optB88-vdW//r2SCAN+rVV10 gives a full inhibitor layer of ethanol (bound by EtOH → C2H5O* + ½ H2) on clean W(110) (1.48 nm² cell, 6.7 molecules per nm²) (remark: r2SCAN+rVV10 missed its lab check on layers' densities and losses) a mean ΔE_rxn per molecule of -1.43 eV and a reaction energy of putting back the most weakly held molecule of -1.04 eV.
ωB97M-V//r2SCAN+rVV10 gives a full inhibitor layer of aniline (bound by aniline + NH2* → C6H6N* + NH3) on aminated monoclinic HfO2(001), with 3.8 bridging NH2 and 3.8 bridging OH per nm² (1.06 nm² cell, 3.8 molecules per nm²) (remark: r2SCAN+rVV10 missed its lab check on layers' densities and losses; the slab has a lower form) a mean ΔE_rxn per molecule of -0.21 eV and a reaction energy of putting back the most weakly held molecule of -0.34 eV.